beta-silicon nitride, Zr(Si), charge -1, spin 1/2, about Cs symmetry, nucleus: Si with 4 N at 1.65 to 1.75 Å, 3.06 Å from the atom with the most spin, mean of 2 alike / HSE (remark: the isotropic part lacks core polarization) / isotropic hyperfine interaction with the ²⁹Si nucleus -51.8 MHz / silicon-29 dipolar hyperfine coupling constant (A∥ − A_iso)/2 -2.63 MHz
Al vacancy on Al-terminated D019 Al3Y(10-11), most stable termination, unreconstructed / r²SCAN (remark: this method missed its lab check on pure metals' adatoms; uses lower magnetic states in which it wasn't relaxed; this ideal face wouldn't be stable in equilibrium) / energy barrier to migration parallel to [010] 1.55 eV / activation energy for diffusion along [010] (formation + migration), stoichiometric crystal at 300 °C 1.80 eV / activation energy for migration across [010] 1.79 eV / total activation energy of diffusion (E_form + E_mig), direction perpendicular to [010], stoichiometric crystal at 300 °C 2.04 eV
wurtzite GaN (P63mc), Ge on Ga's site next to a vacancy of Ga, charge -1, spin 1/2, about Cs symmetry, nucleus: N with 3 Ga at 1.92 Å, with the most spin / r2SCAN on HSE06 geometries / ¹⁴N quadrupole coupling constant e²qQ/h 3.55 MHz / integrated spin magnetization in the atom's Voronoi volume 0.781 electrons
low quartz (silicon dioxide), (Sn(Si) + O(i)) complex, +1 charge state, S = 1/2, symmetry close to C1 / DD-PBE0 on HSE06 geometries / total oxygen spin population 1.00 electrons / total silicon spin population 0.00 electrons / total tin spin population 0.00 electrons
initially bare MgO(100) surface at HCl coverage of 2.8 nm⁻², 1.41 nm² surface cell / r2SCAN+rVV10 (remark: a rebuilt layer, which a real surface needn't reach) / vacuum potential energy step change from the unmodified surface, relative to the deep-slab potential 1.62 eV
gas-phase dissociative ionization e⁻ + GeCl2(NEtMe) → GeCl2⁺ + NEtMe + 2 e⁻ / ωB97M-V//ωB97X-D3(BJ) (remark: not checked against measurements) / thermodynamic energy threshold E_thr at 0 K 11.25 eV
the reaction SiH3N(C(CH3)(NCH(CH3)2))(CH(CH3)2)* → iPr-amd* + SiH3* on Ni-terminated δ-Ni2Si(100) (axes b < a < c), iPr-amd: N,N'-diisopropylacetamidinate / harmonic transition-state theory on rev-vdW-DF2 (remark: this method missed its lab check on barriers; it probably has a faster way to split) / log10 k_fwd (s⁻¹) at 200 °C 1.8 / log10 k_fwd (s⁻¹) at 300 °C 3.7 / log10 k_fwd (s⁻¹) at 400 °C 5.0 / log10 of the reverse reaction rate per site in s⁻¹ at unit coverages and 300 °C -1.5 / log10 of the reaction probability per gas-surface collision at 300 °C 0.0
Zn and Zr co-doped wurtzite Al0.75Sc0.25N (2.08% and 2.08% of cation sites, respectively), fully relaxed Al34Sc12ZrZnN48 supercell, one special quasi-random structure / r²SCAN / open-circuit longitudinal sound velocity along the c axis 9.14 km s⁻¹
free pair of neutral gallium and iridium atoms, lowest electronic state found, unrestricted calculation / scalar-relativistic r2SCAN / ⟨S²⟩ at 0.8 Å 0.00 / ⟨S²⟩ at 0.9 Å 0.00 / ⟨S²⟩ at 1 Å 0.00 / ⟨S²⟩ at 1.1 Å 0.00 / ⟨S²⟩ at 1.2 Å 0.00 / ⟨S²⟩ at 1.3 Å 0.01
gas-phase abstraction from MoF5 by CH3 to form MoF4 and CH3F / ωB97M-V//ωB97X-D3(BJ) (remark: this method missed its lab check on activation energies) / activation enthalpy ΔH‡ at 298 K for the triplet pathway from isolated reactants 36.2 kJ mol⁻¹
one Mo atom on free-standing monolayer 1H-MoSe2 with a vacancy of one Mo and three of its Se neighbours (cut from the upper face), where it lands from above, in a periodic sheet of 77 atoms / HSE06+rVV10 on r2SCAN+rVV10 geometries / HOMO level, with the atom-side vacuum level as zero -5.70 eV / lowest unoccupied level relative to vacuum on the atom side -4.59 eV
Ge (germanium), (N(Ge) + F(i)) complex, at the experimental lattice parameters, charge state 0 / r²SCAN (remark: such values missed their lab check; one k-point can split like atoms by about 0.3 eV) / initial-state Ge 2p core-level binding energy shift relative to the pristine crystal for an atom 2.0 Å from the defect center 0.46 eV / initial-state Ge 2p core-level binding energy shift relative to the pristine crystal for an atom 2.2 Å from the defect center 0.40 eV / initial-state Ge 2p core-level binding energy shift relative to the pristine crystal for an atom 2.3 Å from the defect center 0.37 eV / initial-state Ge 2p core-level binding energy shift relative to the pristine crystal for an atom 3.0 Å from the defect center 0.17 eV / initial-state Ge 2p core-level binding energy shift relative to the pristine crystal for an atom 3.6 Å from the defect center 0.11 eV / initial-state Ge 2p core-level binding energy shift relative to the pristine crystal for an atom 3.7 Å from the defect center 0.13 eV
Ta2N (P-3m1) / GGA-PBEsol (remark: not checked against measurements) / electron-phonon coupling parameter 0.485 / transport electron-phonon coupling constant λ_tr along a 0.530 / transport electron-phonon coupling strength λ_tr for current along c 0.498 / ω_ln (log-averaged phonon frequency) 21.4 meV
gaseous Zn(tBu)2, name: bis(tert-butyl)zinc / r2SCAN-D4//ωB97X-D3(BJ) (remark: not checked against measurements) / adiabatic ionisation potential (AIP) 6.93 eV
amorphous indium gallium zinc oxide with an atomic ratio of In:Ga:Zn = 3:1:1, In atom (bonded to 4 O and 1 H; to 5 O without the defect; 1.99 Å from the defect) at an O vacancy holding one H (charge +1; as H on metal; the missing O was bonded to 3 In; nearest metals In at 2.1 Å, In at 2.1 Å, In at 2.1 Å, Ga at 3.5 Å and In at 3.8 Å) / LAK on r2SCAN geometries (remark: such values missed their lab check, which had only other elements; a learned potential made the glass) / ¹¹⁵In NQCC (C_Q) -117 MHz
monoclinic (P21/c) HfO2 with In on 12.5% of the cation sites and compensating vacancies on 3.12% of the O sites, stress-free, one quasi-random Hf28In4O62 cell / GGA-PBEsol / mean static k value at fixed strain 17.6 / smallest principal component of the clamped static dielectric tensor 15.1 / intermediate principal component of the static permittivity tensor (clamped) 17.9 / highest principal static relative permittivity at constant strain 19.8